First-principles data

| compound | system | method | remark | result |
|---|---|---|---|---|
| one bromine atom introduced into the amorphous MoN structure | average over structural models, each at its lowest-energy site | r²SCAN | a most stable site has a host atom moved to another place, and a lower one may have been missed; a learned potential made the glass | distance from Br to the nearest host atom 2.54 Å; coordination number of Br 6.3 |
| amorphous indium-zinc oxide (1:5 In:Zn) | O atom (bonded to 1 In and 3 Zn; 3.64 Å from the defect) at interstitial H (charge -1; as a hydroxyl; nearest metals Zn at 2.4 Å, Zn at 2.5 Å, Zn at 2.7 Å, Zn at 2.8 Å and In at 2.8 Å) | r²SCAN | such values missed their lab check; a learned potential made the glass; it may ionize in a larger cell; metals trap two of the electrons, and in HSE06 such forms are almost never as stable as charge +1; includes a lasting rearrangement of the glass | quadrupole coupling C_Q of ¹⁷O 3.41 MHz; field-gradient asymmetry η 0.73 |